Calculated properties

N₂H₆AsF₅ (Ama2) by HSE06 => calculated smallest direct gap 6.87 eV, calculated Eg^SOC 6.65 eV
V₂Zn₂O₇ (P-1) by GW (G₀W₀@r2SCAN) => calculated smallest direct gap 4.14 eV, Z_VBM 0.74, quasiparticle renormalization factor Z at the CBM 0.72, calculated Eg^SOC 3.99 eV, calculated Eg^dir (with SOC) 4.14 eV